| compound | system | theory | remark | result |
|---|---|---|---|---|
| a-SiO<sub>2</sub> with 4.1 OH/nm² | reaction O-H* + O-Hf(OMe)3* → (O)2Hf(OMe)2* + MeOH (later ligand exchange; following O-H* + Hf(OMe)4 → O-Hf(OMe)3* + MeOH; the grafted Hf is bonded to one O and two OH of the surface), surface cell area 1.45 nm² | HSE06-D3(BJ)//r2SCAN+rVV10 | r2SCAN+rVV10 missed its lab check on barriers; one patch of a glass that a learned potential made | energy barrier 0.20 eV; reverse activation energy from the adsorbed products 0.33 eV; overall energy barrier including desorption (largest rise from any state to a later one) 0.61 eV |
| β-Si3N4(0001) with 6.0 OH and 6.0 NH per nm² | reaction BuSH → SBu* + H* (by S-H scission, opening one of the surface's Si-N bonds; BuSH = butanethiol), 1.50 nm² cell | ωB97M-V//r2SCAN+rVV10 | r2SCAN+rVV10 missed its lab check on barriers; a higher saddle may lie on the way; a lower path may exist; the slab has a lower form | E<sub>a</sub> from the adsorbed state 2.53 eV; transition-state energy relative to the separated reactants 1.89 eV |
| H/Si<sub>0.5</sub>Ge<sub>0.5</sub>(100)-(2×1) (two H per dimer, one on each atom) | reaction Ge-H* + Ge2H6 → Ge-GeH2(GeH3)* + H2, 1.22 nm² surface unit cell | r2SCAN+rVV10 | this method missed its lab check on barriers; a lower path may exist; one random arrangement of the alloy | E<sub>a</sub> from the adsorbed state 1.98 eV; transition-state energy relative to the separated reactants 1.61 eV |
| OH-functionalized silicon (111) with a single Si-OH bond at each outermost atom | etch step (*Si)3Si(OH) + HCl(g) → (*Si)3SiCl + H2O(g) (HCl replacing OH), 1.15 nm² supercell | HSE06-D3(BJ)//r2SCAN+rVV10 with a CCSD(T) cluster correction | r2SCAN+rVV10 missed its lab check on barriers; a higher saddle may lie on the way; a lower path may exist; the saddle covers only a later part of the step | activation energy E<sub>a</sub> referenced to the path's starting point 0.60 eV; transition-state energy relative to the separated reactants 0.26 eV |